DFT results

1. AuSbS2 (P-1), (001) surface, 11.9 Å film: HSE06 (remark: doubtful: it includes the strain energy of another functional's geometry) E_surf 0.15 J/m2
2. trigonal TiRhZn (P-3m1): HSE06 near-Fermi-level density of states (DOS, window half-width ≈ 0.4 eV) 0.390 states/eV per atom
3. CsNa2CuS2 (I4/mmm), (100) surface, 4.9 Å film: HSE12 calculated bandgap energy 2.75 eV
4. monoclinic PdAu (C2/m): PBEsol (remark: doubtful: the average over energy may be far from the value at the Fermi level itself, and can even change the other way) near-Fermi-level density of states (DOS, window half-width ≈ 0.4 eV) 0.977 states/eV per atom